Calculated properties

compound & theory & result \\
\hline
Si(111)/Cr3Si interface & r²SCAN & interface energy 1.51 J m⁻² \\
ZnS(110)/W interface & r²SCAN & interface energy 1.85 J m⁻² \\
GaSb(100)/Tm interface & r²SCAN & interface energy -2.47 J m⁻² \\
BeTe(001)/Na interface & r²SCAN & interface energy -1.80 J m⁻² \\
GaP(100)/Sb interface & r²SCAN & interface energy 0.756 J m⁻² \\
Mo3Si on ZnTe(110) & r²SCAN & interface energy 1.90 J m⁻² \\
Ag/Re interface & r²SCAN & interfacial energy 1.59 J m⁻²; work of separation W_sep 2.07 J m⁻² \\
Ga2AsP(110)/Ag interface & r²SCAN & interface energy 0.899 J m⁻² \\
Au on CdS(000-1) & r²SCAN & interface energy 0.537 J m⁻² \\
PdIn on Ga2AsP(001) & r²SCAN & interface energy 0.869 J m⁻² \\
Cd2SeTe(110)/AuGa2 interface & r²SCAN & interface energy 0.545 J m⁻² \\
InAlP2(001)/HfB2 interface & r²SCAN & interface energy 1.30 J m⁻² \\
AlSb(001)/CoAl interface & r²SCAN & interface energy 1.07 J m⁻² \\
SiGe(100)/Mg interface & r²SCAN & interface energy 0.414 J m⁻² \\
WGe2 on CdS(0001) & r²SCAN & interface energy 1.29 J m⁻² \\
Cd on CdZnTe2(001) & r²SCAN & interface energy 0.445 J m⁻² \\
Tm on GaP(110) & r²SCAN & interface energy -2.66 J m⁻² \\
AlSb(110)/Zn interface & r²SCAN & interface energy 0.720 J m⁻² \\
CdTe(001)/WC interface & r²SCAN & interface energy 2.76 J m⁻² \\
Si(110)/Sb interface & r²SCAN & interface energy 0.514 J m⁻² \\
In2AsP(001)/Rh interface & r²SCAN & interface energy -0.420 J m⁻² \\
ErAs on AlGaAs2(001) & r²SCAN & interface energy 0.866 J m⁻² \\
HfSi2 on Si(001), with segregated W & r²SCAN & interface energy 1.22 J m⁻² \\
InAlAs2(110)/K interface & r²SCAN & interface energy -0.268 J m⁻² \\